First-principles data

When V$_{\mathrm{Se}}^{×}$ (site 3 of 3) in Pt1 S1 Se3 Ta1 in P3m1 (24-atom host supercell, chemical potentials taken from the elemental phases) is calculated with AM05 (remark: doubtful: it includes the strain energy of another functional's geometry), the defect formation energy is 1.62 eV. When V$_{\mathrm{Pb}}^{×}$ in K1 P1 Pb1 in P6$_3$mc (24-atom host supercell, chemical potentials taken from the elemental phases) is calculated with HSE06 (remark: doubtful: it includes the strain energy of another functional's geometry), the defect formation energy is 3.03 eV. When neutral interstitial vanadium in Cs1 I3 V1 in P6$_3$/mmc (30-atom host supercell, chemical potentials taken from the elemental phases) is calculated with HSE06 (remark: not the ground state), the defect formation energy is 3.10 eV. When Sn$_{\mathrm{Zr}}^{×}$ (15-fold site) in Al1 Sn2 Zr5 in C2/c (32-atom host supercell, chemical potentials taken from the elemental phases) is calculated with PBEsol, the defect formation energy is 0.78 eV. When V$_{\mathrm{Al}}^{×}$ (next to 6 Al and 6 Ti) in HfGa2-type TiAl$_2$ (Ti-rich environment, 24 atoms per supercell) is calculated with r2SCAN, the defect formation energy is 1.77 eV. We ran optPBE-vdW on As$_{\mathrm{Al}}^{×}$ (next to 1 As and 3 P) in Al6 As3 Ga1 P4 in Imm2 (28-atom host supercell, chemical potentials taken from the elemental phases) (remark: doubtful: it includes the strain energy of another functional's geometry) and found that its defect formation energy is 2.83 eV. When V$_{\mathrm{Hf}}^{×}$ (site 2 of 2) in Co2 Hf3 Ni2 Si5 in Pmm2 (24-atom host supercell, chemical potentials taken from the elemental phases) is calculated with SevenNet-l3i5 (machine-learned potential), the defect formation energy is 3.52 eV. When Ir$_{\mathrm{Y}}^{×}$ in Ir4 Sr1 Y1 in F$\bar{4}$3m (24-atom host supercell, chemical potentials taken from the elemental phases) is calculated with r2SCAN, the defect formation energy is 4.87 eV. When a neutral Nb vacancy in PbNbO3 in Pm-3m (40-atom cell, from the pure elements) is calculated with MACE-MPA-0 (machine-learned potential), the defect formation energy is 0.77 eV. We ran r2SCAN+rVV10 on a neutral Pb interstitial in Pt5PbSi in P4/mmm (28-atom cell, from the pure elements) and found that its defect formation energy is 4.23 eV. We ran LDA on S$_{\mathrm{Ta}}^{×}$ (site 1 of 2) in Mo1 S8 Ta2 V1 in Pmm2 (24-atom host supercell, chemical potentials taken from the elemental phases) (remark: doubtful: it includes the strain energy of another functional's geometry) and found that its defect formation energy is 5.27 eV. When B$_{\mathrm{As}}^{×}$ (site 1 of 2) in As1 B3 N2 in P3m1 (48-atom host supercell, chemical potentials taken from the elemental phases) is calculated with HSE06 (remark: doubtful: it includes the strain energy of another functional's geometry), the defect formation energy is -2.71 eV. We ran HSE06 on Zn$_{\mathrm{Mg}}^{×}$ (12-fold site) in Mg8 Sr1 Zn4 in C2/m (26-atom host supercell, chemical potentials taken from the elemental phases) (remark: doubtful: it includes the strain energy of another functional's geometry) and found that its defect formation energy is -0.16 eV. We ran r2SCAN on V$_{\mathrm{Na}}^{×}$ (site 1 of 2) in I4 Li1 Na3 in Cmmm (32-atom host supercell, chemical potentials taken from the elemental phases) and found that its defect formation energy is 3.94 eV. When Al$_{\mathrm{P}}^{×}$ (next to 3 Al and 1 Ga) in Al2 Ga2 N1 P3 in R3m (32-atom host supercell, chemical potentials taken from the elemental phases) is calculated with PBEsol, the defect formation energy is 3.51 eV. We ran r2SCAN on V$_{\mathrm{Zn}}^{×}$ (site 3 of 7) in Mg1 S5 Se3 Zn7 in P3m1 (48-atom host supercell, chemical potentials taken from the elemental phases) and found that its defect formation energy is 4.50 eV. When Co$_{\mathrm{Fe}}^{×}$ (site 3 of 3) in Co1 Fe3 in I4/mmm (Fe-rich environment, 32 atoms per supercell) is calculated with MACE-MPA-0 (machine-learned potential), the defect formation energy is -0.07 eV. We ran PBEsol on V$_{\mathrm{F}}^{×}$ (next to 2 Y) in F8 Li1 Na1 Y2 in Cmcm (24-atom host supercell, chemical potentials taken from the elemental phases) and found that its defect formation energy is 6.55 eV. When a neutral F vacancy in KCdCO3F in P-6c2 (42-atom cell, from the pure elements) is calculated with HSE06 (remark: doubtful: it includes the strain energy of another functional's geometry), the defect formation energy is 5.30 eV. When Ag$_{\mathrm{Mg}}^{×}$ (next to 7 Ag, 6 Mg and 1 Sn) in Ag3 Mg4 Sn1 in R$\bar{3}$m (32-atom host supercell, chemical potentials taken from the elemental phases) is calculated with PET-MAD-S 1.6 (machine-learned potential), the defect formation energy is 0.42 eV. We ran r2SCAN on Ge$_{\mathrm{Fe}}^{×}$ in Co5 Fe1 Ge3 in P6$_3$/mcm (36-atom host supercell, chemical potentials taken from the elemental phases) (remark: doubtful: the cells may differ in a second way, such as a distortion that only some of them made, so their differences needn't come from the stated change) and found that its defect formation energy is 0.60 eV. We ran HSE06 on V$_{\mathrm{S}}^{×}$ (site 6 of 6) in Cd7 Hg1 S6 Te2 in P3m1 (48-atom host supercell, chemical potentials taken from the elemental phases) (remark: doubtful: it includes the strain energy of another functional's geometry) and found that its defect formation energy is 2.33 eV. We ran MACE-MPA-0 (machine-learned potential) on Ni$_{\mathrm{Nb}}^{×}$ in Al1 Nb1 Ni2 in P6$_3$/mmc (32-atom host supercell, chemical potentials taken from the elemental phases) and found that its defect formation energy is 1.80 eV. We ran PBEsol on a neutral Tl-on-Y antisite in YScTl2Te4 in P2/m (32-atom cell, from the pure elements) and found that its defect formation energy is 3.86 eV. We ran HSE06 on V$_{\mathrm{S}}^{×}$ (site 3 of 3) in Cd3 S3 Se2 Te1 Zn3 in Cm (36-atom host supercell, chemical potentials taken from the elemental phases) (remark: doubtful: it includes the strain energy of another functional's geometry) and found that its defect formation energy is 2.70 eV. We ran PBEsol on Y$_{\mathrm{Co}}^{×}$ in B4 Co4 Ta1 Y1 in P4/mmm (40-atom host supercell, chemical potentials taken from the elemental phases) and found that its defect formation energy is 5.12 eV. We ran r2SCAN+rVV10 on Re$_{\mathrm{Ta}}^{×}$ (site 2 of 2) in Re1 Se8 Ta3 in Imm2 (24-atom host supercell, chemical potentials taken from the elemental phases) and found that its defect formation energy is 0.85 eV. When Ti$_{\mathrm{i}}^{×}$ in Pt1 S6 Sn1 Ti1 in Cm (27-atom host supercell, chemical potentials taken from the elemental phases) is calculated with LDA (remark: doubtful: it includes the strain energy of another functional's geometry), the defect formation energy is -2.36 eV. When V$_{\mathrm{Ge}}^{×}$ in Bi1 C2 Ge1 Sc4 in P$\bar{6}$m2 (32-atom host supercell, chemical potentials taken from the elemental phases) is calculated with r2SCAN, the defect formation energy is 1.41 eV. When Ga$_{\mathrm{Mg}}^{×}$ in Ga5 Mg1 in R32 (Ga-rich environment, 24 atoms per supercell) is calculated with HSE06 (remark: doubtful: it includes the strain energy of another functional's geometry), the defect formation energy is 0.50 eV. When Zr$_{\mathrm{Hf}}^{×}$ (site 1 of 2) in Hf2 S8 Ti1 Zr1 in P3m1 (36-atom host supercell, chemical potentials taken from the elemental phases) is calculated with r2SCAN+rVV10, the defect formation energy is 0.04 eV. We ran r2SCAN on V$_{\mathrm{Np}}^{×}$ in Ba1 Np1 O8 P2 in C2/c (48-atom host supercell, chemical potentials taken from the elemental phases) (remark: doubtful: it includes the strain energy of another functional's geometry) and found that its defect formation energy is 15.67 eV.